First-principles data

r2SCAN meta-GGA run on Ga2Ag2STe3 (C2, monoclinic), neutral S-on-Te antisite (site 1 of 2), supercell size: 32 atoms, reference: pure elements finished: formation energy = -0.34 eV
DFT (PBEsol) run on In3MgLa4 (R-3m, rhombohedral) finished: density of states within about 0.4 eV of the Fermi level = 0.849 states/eV per atom
DFT (PBEsol) run on HgCdBe2Te4 (I-4, tetragonal), neutral Hg monovacancy, supercell size: 40 atoms, reference: pure elements finished: formation energy = 1.93 eV
PET-MAD-S 1.6 (machine-learned potential) run on YPd2Sn (P63/mmc), (10-10) surface, 7.8 Å film finished: surface energy = 1.59 J/m²
DFT-LDA run on MgCo2O3 (Immm) (remark: not the ground state) finished: magnetic moment = 0.98 μB per atom
DFT (PBEsol) run on Ag2GeSiS4 (Pmn21, orthorhombic) finished: calculated smallest direct gap = 1.727 eV
DFT (PBEsol) run on ordered Hf0.5Zr0.5Si(110) (P4/mmm, tetragonal), thickness t = 10.6 Å (remark: doubtful) finished: work function = 4.48 eV
r2SCAN meta-GGA run on AlIn5P5Sb (P3m1, trigonal), neutral Al monovacancy, supercell size: 48 atoms, reference: pure elements finished: formation energy = 4.05 eV
r2SCAN meta-GGA run on Sr2YAgSe4 (P2/m), neutral Se interstitial, 32-atom cell, from the pure elements finished: formation energy = 1.03 eV
DFT (PBEsol) run on NiGeO3 (R-3) (remark: doubtful) finished: hole mass (harmonic mean over directions) = 5.072 m_e
DFT (PBEsol) run on NiLaGe2(010) (Pnma, orthorhombic), thickness t = 10.5 Å finished: surface energy = 1.22 J/m²
r2SCAN meta-GGA run on WNb2Si2 (P4/mbm, tetragonal) finished: lattice constant a = 6.582 Å, lattice constant c = 3.526 Å, density = 9.258 g/cm³, mean distance to the nearest neighbour = 2.511 Å, mean distance from Si to its 9 nearest neighbours = 2.594 Å
LAK run on Al2MoO6 (P42/mnm), (100) surface, 9.0 Å film finished: electron affinity = 6.57 eV
HSE12+SOC run on IrKS2(11-20) (P-3m1, trigonal), thickness t = 11.0 Å finished: electron affinity = 2.31 eV
DFT (PBEsol) run on Sn2CdAs2 (R-3m, rhombohedral) finished: density of states within about 0.2 eV of the Fermi level = 0.281 states/eV per atom
DFT-LDA run on La4InGa2 (R-3m), (10-11) surface, 4.5 Å film (remark: doubtful: it includes the strain energy of another functional's geometry) finished: surface energy = 0.97 J/m²